DFT results

According to r2SCAN+rVV10 with HSE06 band edges, the NaErS₂(0001) (R-3m)/ZnO(0001)A (P6₃mc) interface (remark: 4f levels left out) has a valence offset (film less substrate) of 0.289 eV and a conduction offset (film less substrate) of 0.905 eV. According to r2SCAN+rVV10 with HSE06 band edges, the Si₂CN₄(100) (Aea2)/GeTe(11-20) (R3m) interface, lattice match 2 has a valence offset (film less substrate) of -2.14 eV and a conduction offset (film less substrate) of 2.92 eV. At the r2SCAN+rVV10 with HSE06 band edges level, I-42d CuGaS2(110) on Fd-3m La2Hf2O7(110) shows a valence offset (film less substrate) of 2.18 eV and a conduction offset (film less substrate) of -1.54 eV. At the r2SCAN+rVV10 with HSE06 band edges level, the KBiS₂(10-14) (R-3m)/NaBr(100) (Fm-3m) interface shows a valence offset (film less substrate) of 1.20 eV and a conduction offset (film less substrate) of -2.44 eV. According to r2SCAN+rVV10 with HSE06 band edges, the MoS₂(0001) (P6₃/mmc)/SrCaGe(001) (Pnma) interface has a valence offset (film less substrate) of -0.991 eV and a conduction offset (film less substrate) of -0.401 eV. According to r2SCAN+rVV10 with HSE06 band edges, the MgIn₂S₄(100) (Fd-3m)/SrWO₄(001) (I4₁/a) interface has a valence offset (film less substrate) of 1.61 eV and a conduction offset (film less substrate) of -1.62 eV. According to r2SCAN+rVV10 with HSE06 band edges, P-3c1 Mg4Ta2O9(0001) on F-43m InSb(111)A has a valence offset (film less substrate) of -4.14 eV and a conduction offset (film less substrate) of 1.65 eV. According to r2SCAN+rVV10 with HSE06 band edges, the CaAl₄O₇(110) (C2/c)/RbAgO(110) (I4/mmm) interface has a valence offset (film less substrate) of -0.295 eV and a conduction offset (film less substrate) of 2.70 eV. According to r2SCAN+rVV10 with HSE06 band edges, the CdGeAs₂(110) (I-42d)/CaMg₂N₂(10-11) (P-3m1) interface has a valence offset (film less substrate) of 0.746 eV and a conduction offset (film less substrate) of -2.11 eV. At the r2SCAN+rVV10 with HSE06 band edges level, the Sb₂Te₃(0001) (R-3m)/CuGaS₂(110) (I-42d) interface shows a valence offset (film less substrate) of 0.520 eV and a conduction offset (film less substrate) of -1.45 eV. According to r2SCAN+rVV10 with HSE06 band edges, the InGaP₂(001) (P-4m2) [zincblende (100)]/Cu₂HgGeS₄(001) (I-42m) interface has a valence offset (film less substrate) of 0.990 eV and a conduction offset (film less substrate) of 1.69 eV. According to r2SCAN+rVV10 with HSE06 band edges, the HfSiO₄(110) (I4₁/amd)/BaAgP(10-10) (P6₃/mmc) interface has a valence offset (film less substrate) of -5.20 eV and a conduction offset (film less substrate) of 1.36 eV.